Simulation summary

zirconium palladium silicide (ZrPd$_2$Si$_2$) (I4/mmm, #139), V$_\text{Zr}^{×}$, 25-atom cell, chemical potentials of the pure elements / GGA-PBEsol / ΔE$_f$: 3.7 eV
GeN$_2$OSi (Cc, #9), (010) slab, 11.3 Å thick / HSE / γ$_{surf}$: 2.0 J/m²
nickel molybdenum germanide (Ni$_2$MoGe$_3$) (Pmc2$_1$, #26), (010) slab, 8.8 Å thick / HSE / DOS near E$_F$ (about ±0.2 eV): 0.534 states/eV per atom
PS$_4$Sc (P$\bar{1}$, #2), freestanding sheet, 1 layer thick / GLLB-SC / calculated E$_g$^dir: 3.713 eV
Ru$_2$Co$_3$Ni intermetallic (P3m1, #156), (11$\bar{2}$0) slab, 5.2 Å thick / GGA-PBEsol / net magnetization: 0.9 μB/atom
barium strontium calcium oxide (Ba$_3$Sr$_2$CaO$_6$) (P$\bar{6}$2m, #189) / SevenNet-0 (machine-learned potential) / polycrystalline shear wave velocity: 2.408 km/s / θ$_D$^el: 300.4 K
Hf$_2$S$_4$Se$_2$Zr (C2, #5), freestanding sheet, thickness of 2 layers / rVV10 / electron affinity (EA): 5.3 eV
yttrium copper phosphide (YCu$_3$P$_2$) (C2/m, #12) / GGA-PBEsol / cell volume per atom: 14 Å3/atom
lanthanum manganese gold nitride (La$_2$MnAuN) (P4/mmm, #123), Co$_\text{Mn}$, x_Co = 25% / r²SCAN (remark: doubtful) / lattice constant a: 5.303 angstrom / unit cell dimension c: 3.791 angstrom / avg. dopant–NN distance (2 neighbors): 1.810 angstrom / volume change per atom: -1.619 %
alpha-cristobalite BeF$_2$ (P4$_1$2$_1$2, #92), V$_\text{F}^{×}$, 48-atom supercell / GGA-PBEsol / cell spin magnetic moment: 1 μ_B / largest local spin magnetic moment μ$_{spin}$: 0.066 μ_B
hafnium tantalum vanadium carbide (Hf$_2$Ta$_3$VC$_6$) (C2/m, #12), Vac$_\text{C}^{×}$ (next to 3 Hf and 3 Ta), 36-atom supercell / GGA-PBEsol / DOS near E$_F$ (about ±0.4 eV): 0.324 states/eV per atom
YGa$_4$ intermetallic (Imma, #74), (100) slab, 6.6 Å thick / r²SCAN / average nearest-neighbour interatomic distance: 2.706 angstrom / separation of the film's two opposite outermost atomic planes: 4.542 angstrom / closest atom–atom distance: 2.506 angstrom
titanium germanide (TiGe), thin (001)-oriented layer, roughly 9 Å in thickness, outermost Ti sites occupied by Zr / r²SCAN / DOS near E$_F$ (about ±0.2 eV): 0.329 states/eV per atom
nickel silicide (NiSi) (Pmmn, #59), Al$_\text{Ni}$, site fraction 1/16 / GGA-PBEsol / DOS near E$_F$ (about ±0.4 eV): 0.350 states/eV per atom
Zn2SiGeP3Sb (P1) / r²SCAN / hole effective mass m$_h$* harmonically averaged over directions: 0.215 m_0 / Voigt–Reuss–Hill shear modulus: 49.38 GPa / E$_{VRH}$: 122.2 GPa / energy relative to the composition-weighted average of Zn$_2$Si$_2$P$_3$Sb and Zn$_2$Ge$_2$P$_3$Sb in their C2 forms: -0.046 meV/atom / ν (Hill average): 0.237 / longitudinal sound velocity v$_l$ (polycrystalline): 5.738 km/s
epsilon-MoO$_3$, Cd$_\text{Mo}$, site fraction 1/8 / GW (G0W0 from r2SCAN) (remark: doubtful) / calculated maximum bandgap in the neighbourhood of the Fermi energy: 1.414 eV; vs experimental value: undoped MoO3 (Pnma): optical gap = 3.05 eV (direct edge, optical spectra)
rhodium silicide (RhSi$_2$) (Cmce, #64), V$_\text{Rh}^{×}$, 48-atom supercell / SOGGA / DOS near E$_F$ (about ±0.4 eV): 0.325 states/eV per atom
Zr$_2$Nb$_3$Fe intermetallic (R$\bar{3}$m, #166), Ta$_\text{Nb}$, site fraction 1/12 / GGA-PBEsol / DOS near E$_F$ (about ±0.4 eV): 0.926 states/eV per atom
barium indium oxide (Ba$_2$In$_2$O$_5$) (C2/c, #15), Pb$_\text{In}$, site fraction 1/8 / PET-OMat-S (machine-learned potential) / substitutional energy: 1.6 eV
Ba2Nb5O9 (P4/mmm), Ta substituting for Nb (5-fold site), 1 in 10 / LDA (remark: doubtful: it includes the strain energy of another functional's geometry) / substitutional energy: -0.1 eV
Mg$_2$S$_4$SeZn$_3$ (Imm2, #44), Zn$_\text{S}^{×}$ (site 4 of 4), 30-atom cell, chemical potentials of the pure elements / HSE (remark: doubtful: it includes the strain energy of another functional's geometry) / ΔE$_f$: 5.5 eV
HfGa2 (Cmmm), (010) surface, 12.7 Å film / TM / calculated band gap: 0.0 eV
barium zirconium ruthenium oxide (Ba$_3$ZrRu$_2$O$_9$) (P6$_3$/mmc, #194), Ag$_\text{Ru}$, site fraction 1/4 / GGA-PBEsol / substitutional energy: 3.7 eV
L10 IrV / r2SCAN+SOC / DOS near E$_F$ (about ±0.4 eV): 1.047 states/eV per atom